DFT results

Crystal	Space group	Functional	Result
MgPd14Ag	#38	r2SCAN	mean Bader charge (Mg) 1.62 e; mean Bader charge (Pd) -0.11 e; mean Bader charge (Ag) -0.04 e
Ba4TiN4	#2	r2SCAN	mean Bader charge (Ba) 1.30 e; mean Bader charge (Ti) 1.91 e; mean Bader charge (N) -1.78 e